HfV in P-6m2 / LDA / magnetic moment 0.47 μB/atom